DFT results

rev-vdW-DF2 run on AlH2(acac) adsorbed on Ru(0001), acac: acetylacetonate finished: max. Al-H bond length (adsorbate) = 1.89 Å
rev-vdW-DF2 run on AlH2(acac)* on Al–Co-terminated CoAl(110), acac: acetylacetonate (remark: some starts fell apart, so it may be short-lived) finished: max. Al-H bond length (adsorbate) = 1.99 Å